Relaxed structures from a DFT study of Be on Al's site at the Al core of the 90° Shockley partial in AlAs (F-43m)

They can include metastable forms and reference structures, such as a clean host or a free molecule. Learned potentials proposed many of the starting structures, and made any amorphous part.

The defect in the dipole's cell (Al287As288Be, net moment 1 μB), relaxed in r2SCAN:
576
Lattice="19.6482 -19.728 0.0167 22.0094 19.728 -0.0284 0 0 16.0645" pbc="T T T"
Al 22.735 -16.019 0.018
As 22.633 -13.559 0.011
Al 18.005 -12.733 0.011
As 10.986 -10.276 0.02
As 17.976 -10.269 0.007
Al 20.3 -9.45 0.006
As 20.338 -6.989 0.004
As 27.229 -6.993 0.004
Al 22.657 -6.159 0.003
Al 29.539 -6.205 0.019
Al 8.624 -6.12 0.015
As 8.547 -3.65 0.019
As 22.78 -3.7 0.003
As 29.598 -3.749 0.015
Al 3.823 -2.865 0.011
Al 25.101 -2.859 -0.005
Al 1.115 0.419 0.015
Be 14.575 0.676 -0.006
As 28.21 2.846 -0.006
As 35.477 2.832 0.004
As 21.186 2.871 -0.006
Al 23.522 3.708 -0.004
Al 37.797 3.707 -0.016
As 30.645 6.095 0.028
As 16.729 6.162 -0.003
As 23.633 6.17 -0.002
Al 19.034 6.979 -0.005
Al 25.966 6.988 0.004
Al 32.979 6.957 -0.003
As 12.158 9.42 -0.012
As 19.06 9.435 -0.001
As 26.003 9.455 -0.002
Al 14.46 10.218 0.021
Al 21.362 10.273 -0.008
Al 28.332 10.279 0.008
As 21.326 12.735 -0.015
As 28.312 12.752 -0.007
Al 16.724 13.481 -0.011
Al 23.633 13.564 -0.015
As 3.46 -0.416 0.081
Al 8.022 0.428 0.06
Al 30.611 3.6 0.079
As 14.434 12.661 0.061
Al 31.911 -3.018 0.196
As 32.457 -0.608 0.68
As 34.76 -0.617 1.732
Al 11.083 0.65 1.819
As 12.256 -3.601 1.886
As 28.802 -0.465 1.943
As 15.043 -0.351 1.893
As 16.983 -16.844 2.01
Al 19.293 -16.012 2.019
As 19.175 -13.555 2.017
As 26.063 -13.517 1.998
Al 14.473 -12.767 2.018
Al 21.485 -12.733 2.018
As 14.473 -10.283 2.014
As 21.452 -10.275 2.012
As 28.336 -10.264 2
Al 16.81 -9.451 2.017
Al 30.655 -9.52 2.008
Al 9.825 -9.413 2.031
Al 23.758 -9.443 2.014
As 30.645 -7.09 2.011
As 16.854 -6.98 2.019
As 23.789 -6.988 2.01
As 9.838 -6.916 2.024
Al 19.193 -6.164 2.013
Al 26.099 -6.175 2.007
Al 12.189 -6.088 1.962
As 5.045 -3.666 2.027
As 19.322 -3.702 2.017
As 26.193 -3.717 2.002
Al 35.149 -3.044 1.999
Al 21.662 -2.865 2.009
Al 28.503 -2.925 2.011
Al 14.678 -2.799 1.952
As 21.965 -0.413 2.008
Al 17.418 0.407 1.988
Al 24.305 0.433 1.976
Al 39.347 0.433 1.971
As 4.232 2.874 2.006
As 17.734 2.86 1.992
As 24.675 2.88 2.005
As 10.935 3.033 1.969
Al 34.189 3.577 2.009
Al 13.28 3.743 1.975
Al 20.05 3.695 1.999
Al 27.048 3.682 2.008
Al 6.486 3.769 1.979
As 34.145 6.077 1.998
As 13.289 6.185 1.993
As 20.168 6.155 2.004
As 27.132 6.153 2.013
Al 29.482 6.949 2.039
Al 8.705 7.03 1.965
Al 15.597 6.972 2.006
Al 22.481 6.994 2.004
As 15.609 9.415 2.022
As 29.512 9.44 2.016
As 22.521 9.458 2.002
Al 17.907 10.242 2.007
Al 24.839 10.288 2.004
As 17.872 12.696 2.005
As 24.816 12.755 1.996
Al 20.161 13.541 1.995
Al 27.138 13.593 2.002
As 20.05 16 1.98
Al 22.335 16.846 1.981
As 22.015 19.303 1.988
Al 32.936 -6.306 2.108
Al 7.369 -2.792 2.059
Al 4.666 0.432 2.058
As 31.756 2.771 2.135
As 32.891 -3.871 2.233
As 7.07 -0.333 2.183
Al 31.051 0.397 2.421
As 11.811 -0.443 3.847
As 38.133 -0.425 3.91
Al 27.695 0.408 3.916
Al 35.749 0.411 3.854
As 20.447 -16.851 4.025
Al 22.743 -16.019 4.035
As 15.677 -13.568 4.021
As 22.63 -13.565 4.026
Al 18.003 -12.74 4.023
Al 24.924 -12.734 4.024
As 10.99 -10.281 4.033
As 17.98 -10.277 4.02
As 24.885 -10.285 4.02
Al 20.302 -9.455 4.02
Al 27.186 -9.484 4.013
Al 13.315 -9.412 4.016
As 20.344 -6.995 4.016
As 27.185 -7.048 4.017
As 13.337 -6.919 4.001
Al 29.503 -6.336 4.02
Al 22.661 -6.161 4.016
Al 15.691 -6.113 4.014
Al 8.679 -6.032 4.038
As 29.488 -3.92 4.005
As 36.291 -3.776 4.026
As 22.786 -3.703 4.012
As 15.782 -3.634 4.009
As 8.698 -3.51 4.048
Al 3.803 -2.872 4.026
Al 18.171 -2.858 4.016
Al 25.105 -2.875 4.008
Al 11.168 -2.836 3.955
As 3.469 -0.418 4.021
As 18.483 -0.408 4.037
As 25.384 -0.419 3.991
Al 1.142 0.424 4.001
Al 14.112 0.438 4.008
Al 20.846 0.423 4.018
As 28.203 2.837 4.036
As 14.329 2.886 3.997
As 21.184 2.873 4.008
As 35.454 2.855 3.994
As 7.551 3.024 4.02
Al 16.638 3.694 4.007
Al 23.521 3.711 4.008
Al 37.795 3.698 3.981
Al 9.828 3.845 4.029
As 16.721 6.147 4.016
As 23.638 6.175 4.012
As 9.848 6.27 3.979
Al 12.162 7.008 4.003
Al 19.027 6.971 4.012
Al 25.971 6.999 4.015
Al 32.986 6.952 4.013
As 12.155 9.443 4.011
As 19.056 9.426 4.012
As 26.018 9.473 4.011
Al 14.468 10.204 4.037
Al 21.358 10.267 4.011
Al 28.351 10.31 4.017
As 21.322 12.727 4.003
As 28.357 12.799 4.007
Al 16.726 13.496 4.018
Al 23.627 13.557 4.002
As 23.51 16.016 3.99
Al 18.888 16.848 3.974
Al 30.616 3.616 4.133
As 30.644 6.103 4.072
As 14.453 12.637 4.072
Al 31.703 -3.049 4.237
Al 8.037 0.631 4.304
As 31.184 -0.629 4.756
Al 10.339 0.625 5.477
As 28.889 -0.616 5.793
As 34.835 -0.483 5.895
Al 39.31 0.419 5.931
As 16.96 -16.854 6.02
Al 19.279 -16.025 6.031
As 19.166 -13.565 6.034
As 26.059 -13.516 6.049
Al 14.512 -12.727 6.03
Al 21.478 -12.742 6.036
As 14.492 -10.255 6.021
As 21.445 -10.283 6.031
As 28.336 -10.258 6.026
Al 23.751 -9.453 6.027
Al 30.652 -9.502 6.04
Al 9.827 -9.415 6.041
Al 16.824 -9.435 6.023
As 30.645 -7.066 6.049
As 16.864 -6.968 6.01
As 23.778 -7 6.027
As 9.839 -6.92 6.042
Al 19.203 -6.158 6.02
Al 26.088 -6.204 6.028
Al 12.188 -6.08 6.031
As 26.162 -3.755 6.026
As 5.009 -3.705 6.028
As 19.335 -3.7 6.011
As 12.247 -3.589 6.042
Al 28.476 -3.036 6.008
Al 21.676 -2.863 6.019
Al 35.133 -2.948 6.014
Al 7.318 -2.817 6.045
As 22.003 -0.413 6.009
Al 24.336 0.439 6.01
As 4.211 2.877 6.036
As 17.742 2.862 6.021
As 24.668 2.888 6.02
As 10.976 2.955 5.968
Al 13.263 3.749 6.01
Al 20.059 3.695 6.019
Al 27.028 3.698 6.022
Al 34.275 3.689 6.039
As 13.289 6.192 6.008
As 20.169 6.156 6.021
As 27.127 6.165 6.028
As 34.197 6.156 6.02
Al 8.705 7.032 6.003
Al 15.598 6.972 6.028
Al 22.483 6.989 6.02
As 15.614 9.414 6.041
As 22.518 9.451 6.019
As 29.508 9.459 6.031
Al 17.912 10.237 6.021
Al 24.836 10.274 6.02
As 17.883 12.687 6.015
As 24.802 12.737 6.011
Al 20.164 13.552 6.007
Al 27.121 13.565 6.012
As 20.049 16.015 5.986
Al 22.336 16.857 5.995
As 22.021 19.317 5.974
Al 32.949 -6.305 6.09
Al 14.662 -2.799 6.053
As 6.754 -0.413 6.125
Al 4.48 0.417 6.075
Al 17.361 0.417 6.067
As 31.944 2.828 6.149
Al 6.474 3.766 6.055
Al 29.471 6.978 6.056
As 32.917 -3.868 6.159
As 14.973 -0.348 6.158
Al 32.61 0.442 6.422
As 10.205 -0.411 7.737
Al 35.967 0.389 7.876
As 20.431 -16.854 8.045
As 15.681 -13.559 8.042
As 22.631 -13.558 8.046
Al 18.005 -12.732 8.043
Al 24.917 -12.692 8.043
As 17.978 -10.266 8.037
As 24.898 -10.244 8.038
Al 13.324 -9.433 8.034
Al 20.302 -9.447 8.038
Al 27.206 -9.437 8.034
As 13.369 -6.958 8.016
As 20.343 -6.984 8.033
As 27.231 -6.988 8.04
Al 22.664 -6.154 8.036
Al 15.719 -6.149 8.027
As 36.291 -3.799 8.001
As 15.851 -3.69 8.018
As 22.798 -3.691 8.03
Al 3.816 -2.866 8.047
Al 18.215 -2.871 8.027
Al 25.127 -2.859 8.034
Al 10.835 -2.797 7.954
As 18.582 -0.429 8.008
As 25.555 -0.413 7.956
As 38.279 -0.434 7.971
Al 20.903 0.423 8.014
Al 27.949 0.412 7.951
As 35.476 2.827 8.031
As 7.624 2.881 8.027
As 21.197 2.875 8.027
As 28.241 2.858 8.006
As 14.406 3.016 8.024
Al 23.529 3.712 8.032
Al 37.798 3.704 8.014
Al 9.872 3.783 7.981
Al 16.692 3.762 8.031
As 9.85 6.223 7.996
As 16.755 6.2 8.037
As 23.635 6.172 8.032
Al 12.156 6.998 8.018
Al 19.053 7.005 8.032
Al 25.968 6.983 8.04
Al 32.988 6.966 8.032
As 12.153 9.432 8.026
As 26 9.449 8.032
As 19.069 9.455 8.034
Al 14.463 10.21 8.049
Al 21.369 10.284 8.027
Al 28.327 10.272 8.042
As 21.327 12.743 8.019
As 28.3 12.74 8.027
Al 16.726 13.482 8.016
Al 23.634 13.567 8.019
As 23.517 16.026 8.007
Al 18.894 16.829 7.998
Al 22.726 -16.019 8.055
As 10.99 -10.27 8.053
Al 29.546 -6.21 8.056
Al 8.61 -6.135 8.053
As 8.518 -3.676 8.058
As 29.61 -3.746 8.053
As 3.449 -0.417 8.117
Al 1.108 0.418 8.05
Al 7.918 0.407 8.103
Al 30.636 3.632 8.111
As 30.65 6.117 8.058
As 14.441 12.648 8.081
Al 31.933 -3.03 8.224
Al 13.967 0.621 8.271
As 32.498 -0.621 8.681
Al 11.656 0.618 9.418
As 34.778 -0.625 9.762
As 12.262 -3.575 9.902
As 16.978 -16.845 10.044
As 19.174 -13.555 10.05
As 26.064 -13.522 10.033
As 14.478 -10.279 10.048
As 21.454 -10.272 10.046
As 28.334 -10.262 10.036
Al 30.65 -9.511 10.049
Al 16.814 -9.447 10.048
Al 23.76 -9.436 10.048
As 16.859 -6.977 10.048
As 23.795 -6.98 10.043
Al 19.199 -6.161 10.044
Al 26.106 -6.162 10.046
Al 12.193 -6.064 9.991
As 19.339 -3.699 10.042
As 26.216 -3.704 10.043
Al 35.16 -3.054 10.025
Al 21.682 -2.858 10.038
Al 14.707 -2.818 10.011
As 28.872 -0.452 10.013
As 22.04 -0.409 10.012
Al 17.551 0.409 10.044
Al 24.4 0.424 9.989
Al 39.333 0.43 10.002
As 4.225 2.87 10.04
As 10.969 2.942 9.97
As 17.772 2.869 10.034
As 24.698 2.878 10.029
Al 34.192 3.583 10.04
Al 20.076 3.706 10.039
Al 27.071 3.669 10.049
Al 6.483 3.759 10.009
Al 13.234 3.807 10.005
As 27.143 6.144 10.042
As 34.152 6.083 10.03
As 13.297 6.238 10.038
As 20.18 6.165 10.039
Al 8.707 7.03 9.997
Al 15.608 6.992 10.044
Al 22.491 6.999 10.041
As 22.524 9.462 10.037
Al 17.911 10.255 10.042
Al 24.841 10.288 10.039
As 17.871 12.707 10.039
As 24.813 12.753 10.031
Al 20.161 13.549 10.028
Al 27.134 13.589 10.037
As 20.045 16.007 10.012
Al 22.331 16.85 10.014
As 22.009 19.306 10.027
Al 19.289 -16.013 10.054
Al 14.478 -12.763 10.051
Al 21.484 -12.731 10.052
Al 9.829 -9.408 10.066
As 30.64 -7.079 10.058
As 9.845 -6.912 10.056
Al 32.944 -6.331 10.127
As 5.035 -3.673 10.061
Al 28.534 -2.908 10.067
Al 7.359 -2.798 10.1
As 15.276 -0.422 10.065
Al 4.647 0.426 10.105
Al 29.488 6.953 10.078
As 15.615 9.432 10.059
As 29.516 9.443 10.05
As 32.919 -3.912 10.236
As 7.027 -0.348 10.243
As 31.771 2.794 10.152
Al 31.158 0.402 10.432
As 11.826 -0.386 11.733
As 38.126 -0.424 11.946
Al 35.734 0.403 11.907
Al 27.191 -9.47 12.047
Al 13.315 -9.405 12.048
As 20.347 -6.991 12.049
As 13.34 -6.911 12.029
As 22.798 -3.696 12.045
Al 18.194 -2.86 12.045
Al 11.207 -2.759 11.971
As 25.435 -0.413 12.029
Al 1.143 0.424 12.045
Al 14.13 0.405 12.05
Al 20.936 0.42 12.046
As 35.446 2.85 12.03
As 14.331 2.871 11.987
As 21.208 2.875 12.044
As 7.568 3.007 12.04
Al 16.631 3.69 12.032
Al 23.542 3.707 12.041
Al 37.787 3.693 12.017
Al 9.854 3.814 11.981
As 16.725 6.147 12.047
As 23.649 6.174 12.043
As 9.854 6.25 11.997
Al 12.159 7.016 12.045
Al 19.029 6.974 12.044
Al 25.981 6.997 12.046
Al 32.988 6.953 12.047
As 19.057 9.43 12.045
As 26.024 9.472 12.042
Al 21.358 10.27 12.043
As 21.32 12.73 12.036
As 28.365 12.805 12.038
Al 23.626 13.559 12.035
As 23.507 16.018 12.024
Al 18.883 16.851 12.01
As 20.447 -16.85 12.061
Al 22.745 -16.02 12.068
As 15.676 -13.57 12.054
As 22.632 -13.563 12.06
Al 18.002 -12.74 12.056
Al 24.927 -12.73 12.054
As 10.992 -10.279 12.066
As 17.98 -10.277 12.052
As 24.889 -10.279 12.053
Al 20.303 -9.452 12.053
As 27.194 -7.031 12.054
Al 29.504 -6.283 12.064
Al 22.665 -6.153 12.05
Al 15.7 -6.125 12.054
Al 8.688 -6.017 12.066
As 29.521 -3.863 12.071
As 36.288 -3.774 12.066
As 15.806 -3.657 12.058
As 8.724 -3.497 12.072
Al 3.802 -2.873 12.06
Al 25.122 -2.862 12.054
As 3.474 -0.417 12.081
As 18.604 -0.422 12.073
Al 27.781 0.376 12.058
As 28.217 2.831 12.076
As 30.65 6.099 12.106
As 12.152 9.451 12.052
Al 14.467 10.209 12.074
Al 28.356 10.314 12.051
As 14.45 12.641 12.111
Al 16.722 13.499 12.054
Al 31.775 -3.026 12.223
Al 30.622 3.606 12.167
Al 8.063 0.612 12.326
As 31.454 -0.643 12.597
Al 10.406 0.664 13.404
As 19.338 -3.704 14.047
As 28.93 -0.529 13.99
As 34.878 -0.478 13.979
Al 24.344 0.431 14.046
Al 39.305 0.418 13.968
As 17.735 2.859 14.049
As 10.977 2.982 13.969
Al 13.281 3.711 14.009
Al 20.054 3.692 14.047
As 13.296 6.163 14.037
Al 8.712 7.025 14.017
Al 22.485 6.987 14.05
As 22.519 9.45 14.049
Al 24.838 10.275 14.049
As 24.807 12.74 14.041
Al 20.16 13.552 14.041
Al 27.127 13.569 14.041
As 20.045 16.015 14.022
Al 22.332 16.856 14.029
As 22.015 19.316 14.012
As 16.958 -16.854 14.055
Al 19.277 -16.025 14.065
As 19.166 -13.564 14.066
As 26.065 -13.518 14.077
Al 14.507 -12.73 14.062
Al 21.478 -12.74 14.067
As 14.49 -10.257 14.051
As 21.446 -10.281 14.063
As 28.339 -10.263 14.055
Al 30.651 -9.491 14.075
Al 9.83 -9.41 14.073
Al 16.824 -9.442 14.058
Al 23.752 -9.446 14.057
As 30.644 -7.056 14.082
As 16.867 -6.979 14.05
As 23.781 -6.994 14.06
As 9.847 -6.911 14.071
Al 32.946 -6.288 14.131
Al 19.203 -6.162 14.055
Al 26.091 -6.183 14.062
Al 12.193 -6.062 14.057
As 5.021 -3.7 14.058
As 26.183 -3.737 14.067
As 12.263 -3.566 14.064
Al 21.678 -2.864 14.051
Al 28.482 -2.913 14.058
Al 35.135 -2.943 14.061
Al 7.337 -2.824 14.062
Al 14.688 -2.793 14.091
As 22.018 -0.417 14.06
Al 4.523 0.42 14.123
Al 17.424 0.405 14.055
As 4.226 2.876 14.067
As 24.677 2.883 14.056
Al 27.038 3.697 14.06
Al 34.26 3.678 14.075
Al 6.491 3.764 14.066
As 34.193 6.149 14.053
As 20.17 6.153 14.051
As 27.13 6.166 14.061
Al 15.594 6.971 14.054
Al 29.475 6.974 14.09
As 15.611 9.414 14.078
As 29.512 9.459 14.064
Al 17.91 10.236 14.054
As 17.879 12.686 14.051
As 32.916 -3.855 14.198
As 6.818 -0.415 14.183
As 15.048 -0.351 14.174
As 31.935 2.803 14.186
Al 32.619 0.413 14.416
As 10.444 -0.347 15.795
Al 35.992 0.401 15.936
As 13.365 -6.959 16.044
As 36.288 -3.801 16.047
Al 10.88 -2.801 16.003
As 25.447 -0.411 16.049
As 38.292 -0.437 16.019
Al 27.814 0.397 15.955
As 14.338 2.853 16.037
Al 9.86 3.801 15.969
As 9.853 6.232 16.025
Al 12.167 6.984 16.038
As 23.522 16.025 16.037
Al 18.892 16.826 16.038
As 20.439 -16.853 16.075
As 15.68 -13.558 16.074
Al 24.919 -12.692 16.068
As 24.898 -10.246 16.067
Al 13.321 -9.437 16.064
Al 27.206 -9.442 16.06
Al 15.716 -6.155 16.063
As 15.852 -3.697 16.058
Al 18.213 -2.873 16.059
As 18.553 -0.428 16.058
Al 20.879 0.419 16.053
As 7.629 2.885 16.057
Al 16.623 3.716 16.052
